First-principles data

Task: estimate the r2SCAN result for Gd1 P1 Pd1 [#194].
Answer: Pd–P nearest-neighbor distance 2.41 Å and Gd–P nearest-neighbor distance 3.07 Å

Task: estimate the r2SCAN result for Sr2RhZrO6 [C2/m].
Answer: Rh–O nearest-neighbor distance 1.98 Å, Zr–O nearest-neighbor distance 2.07 Å and Sr–O nearest-neighbor distance 2.56 Å

Q: What does r2SCAN give for B1 Co2 [#140]?
A: The Co–B nearest-neighbor distance is 2.12 Å.

Q: What does r2SCAN+rVV10 give for As2 Au1 F12 [#2]?
A: The As–F nearest-neighbor distance is 1.69 Å and the Au–F nearest-neighbor distance is 2.12 Å.

Task: estimate the r2SCAN result for Cu6SnWS8 [F-43m].
Answer: W–S nearest-neighbor distance 2.26 Å, Cu–S nearest-neighbor distance 2.30 Å and Sn–S nearest-neighbor distance 2.44 Å

Task: estimate the r2SCAN result for Al1 F6 In1 Zn1 [#74].
Answer: Al–F nearest-neighbor distance 1.79 Å, Zn–F nearest-neighbor distance 2.02 Å and In–F nearest-neighbor distance 2.48 Å

Task: estimate the r2SCAN result for Cu1 La1 P2 Zn1 [#156].
Answer: Zn–P nearest-neighbor distance 2.40 Å, Cu–P nearest-neighbor distance 2.43 Å and La–P nearest-neighbor distance 2.91 Å

Q: What does r2SCAN+U+rVV10 give for Cl3 Cs1 V1 [#194]?
A: The V–Cl nearest-neighbor distance is 2.49 Å and the Cs–Cl nearest-neighbor distance is 3.59 Å.

Task: estimate the r2SCAN result for Ag1 F6 P1 [#225].
Answer: P–F nearest-neighbor distance 1.62 Å and Ag–F nearest-neighbor distance 2.45 Å

Q: What does r2SCAN give for Ca2ZnPN [P21/m]?
A: The Zn–N nearest-neighbor distance is 1.91 Å, the Ca–N nearest-neighbor distance is 2.32 Å and the Zn–P nearest-neighbor distance is 2.32 Å.

Task: estimate the r2SCAN result for CaZn7O8 [P3m1].
Answer: Zn–O nearest-neighbor distance 1.94 Å and Ca–O nearest-neighbor distance 2.17 Å

Task: estimate the r2SCAN result for SnMo6Se8 [R-3].
Answer: Mo–Se nearest-neighbor distance 2.52 Å and Sn–Se nearest-neighbor distance 2.87 Å